DFT results

According to DD-RSH-CAM, Mg-site Sn in normal spinel Al2MgO4 has a nearest-neighbour Sn–O distance, charge state +2 of 1.92 Å, a Sn dopant offset from the lattice site at q = +2 of 0.00 Å, a nearest-neighbour Sn–O distance, charge state +1 of 2.03 Å, a Sn dopant offset from the lattice site at q = +1 of 0.00 Å, a nearest-neighbour Sn–O distance, charge state 0 of 2.14 Å and a Sn dopant offset from the lattice site at q = 0 of 0.01 Å.